DFT results

Co4Ge3As (space group Pmn21) by r2SCAN -> formation energy from the elements -0.12 eV per atom
hafnium(II) chloride(0001) slab (space group P63/mmc) by r²SCAN+D4 -> specific surface energy 0.10 J/m²
CuCo7As16O48 (space group C2/m) by HSE06 -> formation energy from the elements -1.30 eV per atom
Cu2GaAlO4 (space group C2/m) by r2SCAN -> crystallographic density Dx 5.73 g/cm³, ΔE vs. competing phases 9 meV per atom, cohesive energy (E_coh) 5.07 eV per atom